Calculated properties

[r2SCAN meta-GGA] CsH2AsO3S (space group Cm): electron mass 15° off the c-axis = 0.44 m0, me* along b = 0.70 m0, mn* at 15° to the bc-plane normal = 0.76 m0